{"compound": "Al2ZrO5", "space_group": "Cmcm", "system": "-1% biaxial strain in the (001) plane", "method": "OFR2", "energy relative to the unstrained cell [meV/atom]": 2.039, "mean in-plane stress, positive in tension [GPa]": -3.090}
{"compound": "Mg2Zn3S4Se", "space_group": "R3m, #160", "system": "in the Mg2Cd3S4Se lattice", "method": "DFT (r2SCAN)", "computed smallest direct gap [eV]": 1.787}
{"compound": "ordered Sb2Te1.25S1.75", "space_group": "Pm, #6", "method": "rVV10", "formation energy [eV/atom]": -0.23}
{"compound": "TaTi5C3", "space_group": "R3", "method": "MS0", "density of states within about 0.2 eV of the Fermi level [states/eV per atom]": 0.875}
{"compound": "LiZn2InO4", "space_group": "I-42m, #121", "method": "DFT (r2SCAN)", "computed band gap [eV]": 1.54}
{"compound": "BiCuSeO", "space_group": "P4/nmm, #129", "system": "(001) in-plane biaxial strain of -0.75%", "method": "DFT (r2SCAN)", "lowest optical phonon at the zone centre (negative if imaginary) [cm⁻¹]": 44.81}
{"compound": "NaCl-type MgSe", "system": "pressurized to 4.5 GPa", "method": "DFT (PBEsol)", "volume [Å³/atom]": 19.0}
{"compound": "Ca2CuO3", "space_group": "Immm", "system": "-1% biaxial strain in the (100) plane", "method": "DFT (r2SCAN)", "lowest optical phonon at the zone centre (negative if imaginary) [cm⁻¹]": 169.2}
{"compound": "HgZn3S3Te", "space_group": "R3m, #160", "system": "under uniaxial strain of +1.6% in the [1-100] direction, other dimensions fixed", "method": "Stillinger-Weber (force field)", "energy relative to the unstrained cell [meV/atom]": 2.587, "uniaxial stress, positive in tension [GPa]": 2.231}
{"compound": "BN", "space_group": "Fmm2, #42", "system": "pressurized to 0.5 GPa", "method": "r2SCAN+rVV10", "longest distance from N to its first shell of neighbours [Å]": 1.444, "change in volume [%]": -1.231}
{"compound": "Mg2ZnBN3", "space_group": "P6_3/mmc, #194", "method": "SevenNet-0 (machine-learned potential)", "formation energy [eV/atom]": -0.75}
{"compound": "InGa2AlAs4", "space_group": "Pmm2", "system": "+2.4% biaxial strain in the (100) plane", "method": "SOGGA", "remark": "doubtful: the gap is so narrow that the bands may be crossed or inverted", "computed band gap [eV]": 0.12}